Computed values

melt-quenched amorphous InGaZnO4 (quench rate 270 K/ps), Ga atom (neighbours O at 1.88, 1.88, 1.97 and 2.02 Å; H at 1.79 Å; nearest metal Zn at 2.94 Å; 1.53 Å from the defect) at an O vacancy holding one H (charge +1; as H on metal; the missing O was bonded to 2 In and 1 Ga; nearest metals Ga at 1.5 Å, In at 2.2 Å, In at 2.7 Å, Ga at 3.5 Å and Ga at 3.6 Å) / r2SCAN meta-GGA (remark: not checked against measurements; a learned potential made the glass; without the cell's charged background, about 0.2 eV higher per unit of positive charge; with the core hole its sign may differ) / Ga 1s XPS binding energy shift (initial-state approximation) referenced to the mean of all Ga sites in the defect-free film: 0.46 eV / initial-state chemical shift of the Ga 1s XPS binding energy from the same atom's defect-free value: 0.16 eV